{"formula": "CaSr3Se4", "sg": "Pm-3m, no. 221", "xc": "DFT (PBEsol)", "crystal density [g/cm3]": 4.476, "⟨d_NN⟩ [Å]": 3.062, "unit-cell edge length a [Å]": 6.123, "mean separation ⟨d⟩ between strontium and its 6 closest neighbors [Å]": 3.062, "mean separation ⟨d⟩ between calcium and its 6 closest neighbors [Å]": 3.062}
{"formula": "AlLuLa2S6", "sg": "R3, no. 146", "xc": "r2SCAN meta-GGA", "crystal density [g/cm3]": 4.816, "⟨d_NN⟩ [Å]": 2.527, "unit-cell edge length a [Å]": 6.910, "lattice parameter c [Å]": 16.81, "mean bond length between the La site and its 6 nearest neighbours [Å]": 2.953}